First-principles data

[collision-limit rate theory on ωB97M-V//ωB97X-D3(BJ)] ligand-exchange pathway from Al(C2H5)F2 + Zn(C2H5)2 to Al(C2H5)2F + Zn(C2H5)F in the gas phase (remark: not checked against measurements; no saddle was found, and the real rate may be far lower; one step's saddle wasn't found in DFT): log10 of an upper limit on the rate constant (cm³ molecule⁻¹ s⁻¹) at 100 °C in the high-pressure limit = -20.1, log10 of an upper limit on the rate constant (cm³ molecule⁻¹ s⁻¹) at 200 °C in the high-pressure limit = -17.8, log10 of an upper limit on the rate constant (cm³ molecule⁻¹ s⁻¹) at 300 °C in the high-pressure limit = -16.3, log10 of an upper limit on the rate constant (cm³ molecule⁻¹ s⁻¹) at 400 °C in the high-pressure limit = -15.3
[collision theory for hard spheres 5 Å across] the gas-phase insertion Al(CH3CH(CH3)O)(CH3)2 + SiHCl → Al(CH3CH(CH3)O)(SiHClCH3)(CH3) (remark: not checked against measurements; no saddle was found, and the real rate may be far lower; may be far slower at low pressure): log10 of an upper limit on the rate constant (cm³ molecule⁻¹ s⁻¹) at 100 °C in the high-pressure limit = -9.5, log10 of an upper limit on the rate constant (cm³ molecule⁻¹ s⁻¹) at 200 °C in the high-pressure limit = -9.4, log10 of an upper limit on the rate constant (cm³ molecule⁻¹ s⁻¹) at 300 °C in the high-pressure limit = -9.4, log10 of an upper limit on the rate constant (cm³ molecule⁻¹ s⁻¹) at 400 °C in the high-pressure limit = -9.3
[collision theory for hard spheres 5 Å across] the gas-phase ligand exchange RuH2(O)F2 + AlH3 → RuH3(O)F + AlH2F (remark: not checked against measurements; no saddle was found, and the real rate may be far lower; the pair may lose H2 instead; one step's saddle wasn't found in DFT): log10 of an upper limit on the rate constant (cm³ molecule⁻¹ s⁻¹) at 100 °C in the high-pressure limit = -9.4, log10 of an upper limit on the rate constant (cm³ molecule⁻¹ s⁻¹) at 200 °C in the high-pressure limit = -9.3, log10 of an upper limit on the rate constant (cm³ molecule⁻¹ s⁻¹) at 300 °C in the high-pressure limit = -9.3, log10 of an upper limit on the rate constant (cm³ molecule⁻¹ s⁻¹) at 400 °C in the high-pressure limit = -9.2
[collision-limit rate theory on ωB97M-V//ωB97X-D3(BJ)] gas-phase ligand exchange AlHF2 + AlH3 → 2 AlH2F (remark: not checked against measurements; no saddle was found, and the real rate may be far lower; the pair may be trapped as a complex): log10 of an upper limit on the rate constant (cm³ molecule⁻¹ s⁻¹) at 100 °C in the high-pressure limit = -9.4, log10 of an upper limit on the rate constant (cm³ molecule⁻¹ s⁻¹) at 200 °C in the high-pressure limit = -9.4, log10 of an upper limit on the rate constant (cm³ molecule⁻¹ s⁻¹) at 300 °C in the high-pressure limit = -9.3, log10 of an upper limit on the rate constant (cm³ molecule⁻¹ s⁻¹) at 400 °C in the high-pressure limit = -9.3
[collision-limit rate theory on PBE0-D3(BJ)//ωB97X-D3(BJ)] gas-phase reaction RuH2Cl2 + H2 → RuH3Cl + HCl (remark: the same calculation in ωB97M-V missed its lab check on rates; no saddle was found, and the real rate may be far lower; a species has a lower, rearranged form; the pair may lose H2 instead; needs a change of spin, so may be far slower; a species is a high-lying singlet, not what would really form): upper bound on log10(k_∞/cm³ molecule⁻¹ s⁻¹) on the singlet surface at 100 °C = -24.2, upper bound on log10(k_∞/cm³ molecule⁻¹ s⁻¹) on the singlet surface at 200 °C = -20.8, upper bound on log10(k_∞/cm³ molecule⁻¹ s⁻¹) on the singlet surface at 300 °C = -18.6, upper bound on log10(k_∞/cm³ molecule⁻¹ s⁻¹) on the singlet surface at 400 °C = -17.0
[collision-limit rate theory on PBE0-D3(BJ)//ωB97X-D3(BJ)] the gas-phase protolysis Cu(hfac)(vtms) + H2O2 → Cu(vtms)(OOH) + Hhfac, Hhfac: hexafluoroacetylacetone (enol), hfac: hexafluoroacetylacetonate, vtms: vinyltrimethylsilane, SiC5H12 (remark: the same calculation in ωB97M-V missed its lab check on rates; no saddle was found, and the real rate may be far lower): log10 of an upper limit on the rate constant (cm³ molecule⁻¹ s⁻¹) at 100 °C in the high-pressure limit = -24.9, log10 of an upper limit on the rate constant (cm³ molecule⁻¹ s⁻¹) at 200 °C in the high-pressure limit = -21.2, log10 of an upper limit on the rate constant (cm³ molecule⁻¹ s⁻¹) at 300 °C in the high-pressure limit = -18.8, log10 of an upper limit on the rate constant (cm³ molecule⁻¹ s⁻¹) at 400 °C in the high-pressure limit = -17.1
[collision theory for hard spheres 5 Å across] the gas-phase oxidative addition Rh(EtCp) + HBr → RhH(EtCp)Br (remark: not checked against measurements; no saddle was found, and the real rate may be far lower; one step's saddle wasn't found in DFT; needs a change of spin, so may be far slower; may be far slower at low pressure): upper bound on log10(k_∞/cm³ molecule⁻¹ s⁻¹) on the singlet surface at 100 °C = -9.5, upper bound on log10(k_∞/cm³ molecule⁻¹ s⁻¹) on the singlet surface at 200 °C = -9.5, upper bound on log10(k_∞/cm³ molecule⁻¹ s⁻¹) on the singlet surface at 300 °C = -9.4, upper bound on log10(k_∞/cm³ molecule⁻¹ s⁻¹) on the singlet surface at 400 °C = -9.4
[collision-limit rate theory on CCSD(T)//ωB97X-D3(BJ)] the gas-phase protolysis HfH3Cl + H2 → HfH4 + HCl (remark: the same calculation in ωB97M-V missed its lab check on rates; no saddle was found, and the real rate may be far lower): log10 of an upper limit on the rate constant (cm³ molecule⁻¹ s⁻¹) at 100 °C in the high-pressure limit = -39.2, log10 of an upper limit on the rate constant (cm³ molecule⁻¹ s⁻¹) at 200 °C in the high-pressure limit = -32.8, log10 of an upper limit on the rate constant (cm³ molecule⁻¹ s⁻¹) at 300 °C in the high-pressure limit = -28.6, log10 of an upper limit on the rate constant (cm³ molecule⁻¹ s⁻¹) at 400 °C in the high-pressure limit = -25.7
[collision-limit rate theory on PW6B95-D3(BJ)//ωB97X-D3(BJ)] abstraction reaction SiH(CH3)3 + Br → SiH(CH2)(CH3)2 + HBr in the gas phase (remark: no saddle was found, and the real rate may be far lower; a second search found a slower path, over a saddle): log10 of an upper limit on the rate constant (cm³ molecule⁻¹ s⁻¹) at 100 °C in the high-pressure limit = -15.7, log10 of an upper limit on the rate constant (cm³ molecule⁻¹ s⁻¹) at 200 °C in the high-pressure limit = -13.8, log10 of an upper limit on the rate constant (cm³ molecule⁻¹ s⁻¹) at 300 °C in the high-pressure limit = -12.6, log10 of an upper limit on the rate constant (cm³ molecule⁻¹ s⁻¹) at 400 °C in the high-pressure limit = -11.8
[collision-limit rate theory on PW6B95-D3(BJ)//ωB97X-D3(BJ)] the gas-phase ligand exchange Zr(N(CH3)2)4 + Al(CH3)3 → Zr(N(CH3)2)3(CH3) + Al(N(CH3)2)(CH3)2 (remark: not checked against measurements; no saddle was found, and the real rate may be far lower; the pair may be trapped as a complex): log10 of an upper limit on the rate constant (cm³ molecule⁻¹ s⁻¹) at 100 °C in the high-pressure limit = -10.5, log10 of an upper limit on the rate constant (cm³ molecule⁻¹ s⁻¹) at 200 °C in the high-pressure limit = -10.2, log10 of an upper limit on the rate constant (cm³ molecule⁻¹ s⁻¹) at 300 °C in the high-pressure limit = -10.0, log10 of an upper limit on the rate constant (cm³ molecule⁻¹ s⁻¹) at 400 °C in the high-pressure limit = -9.9
[collision theory for hard spheres 5 Å across] ligand-exchange pathway from BH2Br + AlH3 to BH3 + AlH2Br in the gas phase (remark: not checked against measurements; no saddle was found, and the real rate may be far lower; the pair may be trapped as a complex): log10 of an upper limit on the rate constant (cm³ molecule⁻¹ s⁻¹) at 100 °C in the high-pressure limit = -9.3, log10 of an upper limit on the rate constant (cm³ molecule⁻¹ s⁻¹) at 200 °C in the high-pressure limit = -9.3, log10 of an upper limit on the rate constant (cm³ molecule⁻¹ s⁻¹) at 300 °C in the high-pressure limit = -9.2, log10 of an upper limit on the rate constant (cm³ molecule⁻¹ s⁻¹) at 400 °C in the high-pressure limit = -9.2